DFT results

| compound | space group | case | theory | result |
|---|---|---|---|---|
| Zn$_{5}$MgO$_{6}$ | #156 | neutral vacancy on the O sublattice (site 3 of 6), supercell of 36 atoms | RPBE | theoretical largest energy gap near the Fermi level 0.826 eV; theoretical electronic gap between occupied and empty levels 0.826 eV |
| ordered Ge$_{1.5}$Si$_{1.5}$N$_{4}$ | #166 | neutral vacancy on the Si sublattice (6-fold site), 28-atom supercell, referenced to the pure elements | SevenNet-0 (machine-learned potential) | formation enthalpy 10.34 eV |